First-principles data

HSE06 ΔSCF on r2SCAN+rVV10 geometries run on hydroxylated anatase TiO2(001) at a terminal OH coverage of 4.7 nm⁻², surface Ti atom (bonded to 5 O, and to Cl of the adsorbate; 1.6 Å below the adsorbate-free surface's top heavy atom; one of 3 alike) beside intact adsorbed HfCl4, at a coverage of 0.78/nm² (remark: its lab check passed, but had no case like this; the real surface's full reconstruction is left out; less sure for a transition metal in a compound) finished: Ti 2p3/2 CLS relative to the substrate component = -0.23 eV
RPBE ΔSCF on r2SCAN+rVV10 geometries run on bare Mo(110) slab, Ti atom (bonded to 4 O) of intact adsorbed Ti(OiPr)4, at a coverage of 0.65/nm² (remark: not checked against measurements; less sure for a transition metal in a compound) finished: core-level Ti 2p3/2 binding-energy shift (relative to Ti bonded to 4 O in gaseous Ti(OiPr)4, after adding the adsorbate-free surface's work function) = -2.13 eV
RPBE ΔSCF on r2SCAN+rVV10 geometries run on clean TiN(100), surface Ti atom (bonded to 5 N, and to Al of the adsorbate; 0.1 Å below the adsorbate-free surface's top heavy atom) beside the adsorbed product of the step AlCl3 → AlCl2* + Cl*, at a coverage of 0.86/nm² (remark: its lab check passed, but had no case like this; the product may have lower forms) finished: Ti 2p3/2 CLS relative to the substrate component = -0.11 eV
RPBE ΔSCF on r2SCAN+rVV10 geometries run on clean C54 TiSi2(001) surface, surface Ti atom (bonded to 8 Si, and to O of the adsorbate; 0.1 Å above the adsorbate-free surface's top heavy atom; one of 2 alike) beside intact adsorbed Si(OEt)4, at a coverage of 0.64/nm² (remark: its lab check passed, but had no case like this; the thin slab distorts; the surface is metastable, as it has a lower form) finished: Ti 2p3/2 CLS relative to the substrate component = 0.78 eV
PBEsol ΔSCF on r2SCAN+rVV10 geometries run on bare monoclinic HfO2(-111), Ti atom (in Cl3Ti; bonded to 3 Cl, and to 2 O of the surface) of the adsorbed product of the step TiCl3* → TiCl2* + Cl* (earlier: TiCl4 dissociates at its bond to Cl), coverage 0.76 per nm² (remark: not checked against measurements; the product may have lower forms; less sure, as electrons probably drifted into a level that the hole pulls down; less sure for a transition metal in a compound) finished: Ti 2p3/2 XPS peak shift in binding energy, referenced to Ti with 4 bonded Cl neighbours in TiCl4 vapour = -1.89 eV
RPBE ΔSCF on r2SCAN+rVV10 geometries run on clean CoSi2(111) surface with Si–Co–Si trilayer termination, Ti atom (bonded to 4 Br, and to Co and 3 Si of the surface) of intact adsorbed TiBr4, at a coverage of 0.91/nm² (remark: not checked against measurements; partly dissociated, with a bond stretched by over 18%; at best metastable, as a reacted form is lower; less sure for a transition metal in a compound) finished: EB(Ti 2p3/2) + Φ(adsorbate-free surface) − EB(Ti 2p3/2 of Ti bonded to 4 Br in gas-phase TiBr4) = -3.69 eV
HSE06 ΔSCF on r2SCAN+rVV10 geometries run on p(2×2) asymmetric-dimer reconstruction of clean Si(100), Ti atom (bonded to 4 I, and to Si of the surface) of intact adsorbed TiI4, at a coverage of 0.85/nm² (remark: not checked against measurements; at best metastable, as a reacted form is lower; less sure, as electrons probably drifted into a level that the hole pulls down; about the mean of a spin-split line; less sure for a transition metal in a compound) finished: core-level Ti 2p3/2 binding-energy shift (relative to Ti bonded to 4 I in gaseous titanium tetraiodide) = -3.57 eV
PBEsol ΔSCF on r2SCAN+rVV10 geometries run on O-precovered Ru(0001) (0.25 ML, hcp sites, 2×2), Ti atom (bonded to 4 Br, and to O and 2 Ru of the surface) of intact adsorbed TiBr4, at a coverage of 0.99/nm² (remark: not checked against measurements; partly dissociated, with a bond stretched by over 18%; at best metastable, as a reacted form is lower; a bond of the surface opens; less sure for a transition metal in a compound) finished: EB(Ti 2p3/2) + Φ(adsorbate-free surface) − EB(Ti 2p3/2 of Ti bonded to 4 Br in gas-phase TiBr4) = -3.27 eV